Calculated properties

| crystal | space group | theory | ΔHf [eV atom⁻¹] |
|---|---|---|---|
| CdHgSTe | Pmm2 | LDA | -0.35 |
| GaScAl3N5 | P1 | r2SCAN | -1.42 |